Simulation summary

Task: estimate the HSE06 on HSE06+D3(BJ) geometries result for a Mo atom (bonded to 6 S at 2.38 to 2.39 Å; 3.1 Å into the monolayer MoS2 from the interface) in a stack of monolayer MoS2 capped with amorphous SiO2 (remark: one small model of the interface).
Answer: ground-state IAO charge of Mo 0.41 e